Computed values

| Crystal | System | Method | Remark | Enthalpy at 298 K relative to the separated reactants [kJ/mol] |
|---|---|---|---|---|
| the reactant complex of the gas-phase ligand exchange AlH(CH3)2 + Al(C2H5)3 → AlH(C2H5)(CH3) + Al(C2H5)2(CH3) | singlet | r²SCAN-D4//ωB97X-D3(BJ) | not checked against measurements | -127.9 |